DFT results

crystal & symmetry & case & method & mean distance from O to 2 B neighbours (for the defect's O) [Å] & net spin moment [μB] \\
\hline
BN & F-43m & O on N's site next to S on N's site, charge 0, Cs symmetry & DFT-r2SCAN & 1.459 & 0 \\